First-principles data

HSE predicts that a pair made of Hf-site Ta and O-site N in monoclinic hafnium oxide in P2_1/c, no. 14 (charge +1, spin 1/2, on the O site with 3 Hf at a mean 2.08 Å, about C1 symmetry, nucleus: Hf with 6 O at 2.05 to 2.24 Å and 1 N at 2.16 Å, 2.16 Å from the atom with the most spin) (remark: this charge is never the stable one) has a net spin on the atom (in its Voronoi cell) of 0.002 electrons, a net s spin on the atom (in its PAW sphere) of -0.001 electrons and a net d spin on the atom (in its PAW sphere) of -0.002 electrons.

r2SCAN on HSE06 geometries predicts that N on O's site next to Ti on Zr's site in monoclinic ZrO2 in P21/c (charge +2, spin 1/2, on the O site with 3 Zr at a mean 2.09 Å, about C1 symmetry, nucleus: Zr with 7 O at 2.07 to 2.28 Å, 3.12 Å from the atom with the most spin) has a net spin on the atom (in its Voronoi cell) of 0.008 electrons.

r2SCAN on HSE06 geometries predicts that an interstitial Ir atom in 4H-silicon carbide (4H polytype, charge +2, spin 1/2, about Cs symmetry, nucleus: Si with 4 C at 1.77 to 2.05 Å and 1 Ir at 2.20 Å, 2.2 Å from the atom with the most spin, mean of 2 alike) (remark: this charge is never the stable one; sensitive to the k-mesh) has a net spin on the atom (in its Voronoi cell) of 0.034 electrons.

DD-PBE0 on HSE06 geometries predicts that B-site Ni in zinc-blende boron nitride (charge +1, spin 1, about Cs symmetry, nucleus: Ni with 4 N at 1.77 Å, part of the defect and with the most spin) has a net spin on the atom (in its Voronoi cell) of 1.317 electrons.

r2SCAN on HSE06 geometries gives a pair made of a substitutional Sn atom and a substitutional Be atom in carbon (C) in Fd-3m, no. 227 (charge +1, spin 1/2, about Cs symmetry, nucleus: C with 4 C at 1.50 to 1.55 Å, 1.5 Å from the atom with the most spin, mean of 2 alike) a net spin on the atom (in its Voronoi cell) of 0.003 electrons.

r2SCAN on HSE06 geometries gives a pair made of an interstitial H atom and Ga-site Mg in zinc-blende gallium phosphide (charge -1, spin 1/2, about Cs symmetry, nucleus: Ga with 4 P at 2.32 to 2.37 Å, 7.76 Å from the atom with the most spin) (remark: this charge is never the stable one) a net spin on the atom (in its Voronoi cell) of 0.019 electrons.

PBEsol on HSE06 geometries predicts that a pair made of Si-site P and Hf-site La in hafnon (hafnium silicate) (charge -1, spin 1/2, about C1 symmetry, nucleus: Si with 4 O at 1.62 to 1.63 Å, 3.29 Å from the atom with the most spin) (remark: this charge is never the stable one) has a net spin on the atom (in its Voronoi cell) of 0.011 electrons.

HSE gives Si-site Re in β-silicon nitride (charge +1, spin 1, about Cs symmetry, nucleus: Si with 4 N at 1.71 to 1.75 Å, 3.15 Å from the atom with the most spin) a net spin on the atom (in its Voronoi cell) of 0.009 electrons, a net s spin on the atom (in its PAW sphere) of 0.002 electrons, a net p spin on the atom (in its PAW sphere) of 0.006 electrons and a net d spin on the atom (in its PAW sphere) of 0.002 electrons.

DD-PBE0 on HSE06 geometries predicts that a pair made of Al-site Sc and N-site S in wurtzite aluminum nitride (charge 0, spin 1/2, about Cs symmetry, nucleus: Sc with 4 N at 2.05 to 2.46 Å and 1 S at 2.39 Å, part of the defect and with the most spin) has a net spin on the atom (in its Voronoi cell) of 0.533 electrons.

DD-PBE0 on HSE06 geometries predicts that a pair made of an interstitial Cr atom and a substitutional Au atom in silicon-I (charge -1, spin 2, about Cs symmetry, nucleus: Si with 4 Si at 2.36 Å, 6.08 Å from the atom with the most spin, mean of 2 alike) (remark: sensitive to the k-mesh) has a net spin on the atom (in its Voronoi cell) of -0.018 electrons.

HSE gives a pair made of O-site F and O-site F in ordered Hf0.5Zr0.5O2 in Pc, no. 7 (polar orthorhombic phase, Hf and Zr in alternate (001) planes, charge +1, spin 1/2, on the O site with 1 Hf and 2 Zr at a mean 2.11 Å and the O site with 2 Hf and 1 Zr at a mean 2.11 Å, about C1 symmetry, nucleus: Zr with 7 O at 2.06 to 2.26 Å, 3.42 Å from the atom with the most spin) (remark: this charge is never the stable one) a net spin on the atom (in its Voronoi cell) of 0.019 electrons, a net s spin on the atom (in its PAW sphere) of 0.004 electrons and a net d spin on the atom (in its PAW sphere) of 0.014 electrons.

PBEsol on HSE06 geometries gives an oxygen divacancy in zircon (ZrSiO4) (charge -3, spin 1/2, about C1 symmetry, nucleus: Si with 4 O at 1.59 to 1.64 Å, 3.21 Å from the atom with the most spin) a net spin on the atom (in its Voronoi cell) of 0.006 electrons.

PBEsol on HSE06 geometries gives an In-vacancy complex in diamond-cubic germanium (at the measured lattice, charge -2, spin 1/2, about C2h symmetry, nucleus: Ge with 3 Ge at 2.45 to 2.50 Å and 1 In at 2.86 Å, with the most spin, mean of 4 alike) (remark: probably depends on the cell's size; sensitive to the k-mesh) a net spin on the atom (in its Voronoi cell) of 0.072 electrons.

PBEsol on HSE06 geometries predicts that a pair made of Y-site Zr and Y-site Hf in cubic yttrium oxide (charge +1, spin 1/2, on the Y site with 6 O at a mean 2.28 Å and the Y site with 6 O at a mean 2.28 Å, about C1 symmetry, nucleus: Zr with 6 O at 2.11 to 2.26 Å, part of the defect and with the most spin) has a net spin on the atom (in its Voronoi cell) of 0.259 electrons.

r2SCAN on HSE06 geometries predicts that Si-site Re in zinc-blende Si0.5Ge0.5 (an ordered alloy, charge +1, spin 1, about Td symmetry, nucleus: Ge with 3 Si at 2.41 Å and 1 Re at 2.46 Å, 2.46 Å from the atom with the most spin, mean of 4 alike) has a net spin on the atom (in its Voronoi cell) of -0.016 electrons.

DD-PBE0 on HSE06 geometries gives Ni on Ti's site in rutile TiO2 in P42/mnm (charge -1, spin 1/2, about C2h symmetry, nucleus: Ti with 6 O at 1.86 to 2.01 Å, 3.53 Å from the atom with the most spin, mean of 4 alike) a net spin on the atom (in its Voronoi cell) of 0.014 electrons.

HSE gives La on Al's site next to interstitial Cu in α-Al2O3 in R-3c (charge 0, spin 1/2, about C1 symmetry, nucleus: La with 9 O at 2.15 to 2.95 Å, part of the defect, 2.78 Å from the atom with the most spin) (remark: this charge is never the stable one) a net spin on the atom (in its Voronoi cell) of 0.084 electrons, a net s spin on the atom (in its PAW sphere) of 0.003 electrons, a net p spin on the atom (in its PAW sphere) of 0.008 electrons, a net d spin on the atom (in its PAW sphere) of 0.029 electrons and a net f spin on the atom (in its PAW sphere) of 0.030 electrons.

DD-PBE0 on HSE06 geometries gives a P antisite on the In site in zinc-blende indium phosphide (charge +1, spin 1/2, about C3v symmetry, nucleus: In with 4 P at 2.54 to 2.61 Å, 6.44 Å from the atom with the most spin, mean of 3 alike) (remark: its structure isn't quite that of the measured centre) a net spin on the atom (in its Voronoi cell) of 0.015 electrons.